DFT results

Calculations on the reaction Ru(tmm)(CO)3 → C7H5O3Ru* + H* (by C-H scission; Ru(tmm)(CO)3 = tricarbonyl(trimethylenemethane)ruthenium) at a full inhibitor layer of C6H6 (bound by C6H6 → C6H6*; 2.5 per nm²) on bare Ru(0001) (1.57 nm² cell) with r2SCAN+rVV10 (remark: not checked against measurements; includes a rearrangement of the surface; the inhibitors move aside, over an unknown barrier) yield an energy of the adsorbed products relative to the separated reactants of -2.38 eV.
With r2SCAN+rVV10//rev-vdW-DF2, we obtain for the loss of one H atom from adsorbed SiHCH3 to the Co(0001) surface, leaving SiCH3* and H* (remark: not checked against measurements) a ΔE of reaction with adsorbates at infinite separation of -0.24 eV.
Calculations on the decomposition of surface-bound CH$_{2}$NH$_{2}$ to surface-bound CH$_{2}$NH and hydrogen adatom on Mo(111) with r2SCAN+rVV10//rev-vdW-DF2 (remark: not checked against measurements) yield a ΔE of reaction with adsorbates at infinite separation of -0.63 eV.
With rev-vdW-DF2//r2SCAN+rVV10, we obtain for the reaction Ru(tmm)(CO)3 → Ru(tmm)(CO)2* + CO (Ru(tmm)(CO)3 = tricarbonyl(trimethylenemethane)ruthenium) at a full inhibitor layer of butylamine (bound by BuNH2 → C4H11N*; 1.7 per nm²) on NH$_{2}$/NH-terminated amorphous Si$_{3}$N$_{4}$ (4.3 NH$_{2}$/nm², 4.3 NH/nm²) (A = 1.16 nm² per cell) (remark: not checked against measurements; its edge-sharing tetrahedra may be unusually reactive; one patch of a glass that a learned potential made; the reference layer relaxed to a lower form; the slab has a lower form) an energy of the adsorbed products relative to the separated reactants of 0.48 eV and a reaction energy to the fully separated products, referenced to the separated reactants of 0.55 eV.
Calculations on the reaction PH2* → PH* + H* (decomposition of an adsorbed fragment; the group's H moves to a surface Si atom that is two bonds from its site, and its P atom bonds to a surface Si atom that is two bonds from its site) at the two atoms of one dimer (Si-PH2 and Si-H) on otherwise clean Si(001)-(2×1) surface (A = 2.36 nm² per surface cell) with RPBE//r2SCAN+rVV10 (remark: not checked against measurements; a bare dimer is flat rather than buckled in some state) yield a reaction energy to the product, at the best site found of -0.48 eV.
With HSE06-D3(BJ)//r2SCAN+rVV10, we obtain for the reaction [C2H3O2]* + Hf(MeCp)2Me(OMe) → Me* + [C2H3O2]Hf(MeCp)2(OMe) (Hf(MeCp)2Me(OMe) = methoxo(methyl)bis(methylcyclopentadienyl)hafnium) at a full inhibitor layer of acetic acid (bound by AcOH + OH* → C2H3O2* + H2O; 3.4 per nm²) on amorphous SiO$_{2}$ with 4.1 OH/nm² (A = 1.45 nm² per cell) (remark: not checked against measurements; one patch of a glass that a learned potential made; the slab has a lower form) an energy of the adsorbed products relative to the separated reactants of -1.54 eV.
With ωB97M-V//r2SCAN+rVV10, we obtain for the reaction [C2F3O2]* + Hf(NMe2)4 → NMe2* + [C2F3O2]Hf(NMe2)3* (Hf(NMe2)4 = tetrakis(dimethylamido)hafnium) at a full inhibitor layer of CF3COOH (bound by CF3COOH + OH* → C2O2F3* + H2O; 4.2 per nm²), less one molecule per cell, on amorphous HfO$_{2}$ with 6.7 OH/nm² (A = 1.19 nm² per cell) (remark: not checked against measurements; in the adsorbed product the ligand only bridges to the surface; one patch of a glass that a learned potential made) an energy of the adsorbed products relative to the separated reactants of -0.85 eV.
Calculations on IrCl(CO)$_{2}$* dissociation to Ir(CO)$_{2}$* + Cl* on the IrAl(110) surface exposing both Al and Ir with rev-vdW-DF2 (remark: this method puts whole depositions too far uphill) yield a ΔE of reaction with adsorbates at infinite separation of -0.34 eV.
Calculations on the reaction Mo(MeCp)(CO)2(NO) → Mo(MeCp)(CO)(NO)* + CO (Mo(MeCp)(CO)2(NO) = dicarbonyl(methylcyclopentadienyl)(nitrosyl)molybdenum) at a full inhibitor layer of (dimethylamino)trimethylsilane (bound by SiMe3(NMe2) + H* → SiC3H9* + C2H7N; 2.7 per nm²), less one molecule per cell, on amorphous Al2O3 with 7.2 OH per nm² (1.11 nm² cell) with r2SCAN+rVV10 (remark: not checked against measurements; one patch of a glass that a learned potential made; the slab has a lower form) yield an energy of the adsorbed products relative to the separated reactants of -0.53 eV and a reaction energy to the fully separated products, referenced to the separated reactants of -0.17 eV.
Calculations on CH$_{3}$CN* dissociation to CH$_{2}$CN* + H* on the CoAl(110) surface exposing both Al and Co with rev-vdW-DF2 (remark: not checked against measurements) yield a ΔE of reaction with adsorbates at infinite separation of 0.40 eV.
With r2SCAN+rVV10//rev-vdW-DF2, we obtain for the decomposition of surface-bound C$_{2}$H$_{2}$ to surface-bound CHC and hydrogen adatom on Cu(111) (remark: not checked against measurements) a ΔE of reaction with adsorbates at infinite separation of 0.53 eV.
With rev-vdW-DF2, we obtain for the H-elimination step cyclo[CH$_{2}$CH$_{2}$CH$_{2}$CH$_{2}$CHCH]* → cyclo[CH$_{2}$CH$_{2}$CH$_{2}$CHCHCH]* + H* on a TiN(100) slab with N/Ti termination (remark: not checked against measurements) a ΔE of reaction with adsorbates at infinite separation of 0.58 eV.
Calculations on the reaction cyclo[CCH(O)CHCHCHCH]* → cyclo[CCCH(O)CHCHCH]* + H* on Rh(211) with RPBE//rev-vdW-DF2 (remark: not checked against measurements) yield a ΔE of reaction with adsorbates at infinite separation of -0.17 eV.
Calculations on the reaction cyclo[C(CC)CCHCHCH]* → CCHCHCHCCC* on Al/Ni-terminated NiAl(110) with RPBE//rev-vdW-DF2 (remark: not checked against measurements) yield a ΔE of reaction with adsorbates at infinite separation of 0.66 eV.
Calculations on the formation of MoO$_{2}$Br* and NH$_{3}$* from MoO$_{2}$(NH$_{3}$)Br* on the Mo/N-terminated (001) facet of β-phase Mo$_{2}$N with RPBE//rev-vdW-DF2 (remark: this method puts whole depositions too far uphill; the program warned about an electronic state) yield a ΔE of reaction with adsorbates at infinite separation of -0.04 eV.